First-principles data

[GAM] Ti2GeN (space group R-3m), neutral Ti vacancy defect, 28-site supercell, all Δμ = 0 relative to the elemental phases (remark: doubtful: it includes the strain energy of another functional's geometry): defect formation energy = 2.0 eV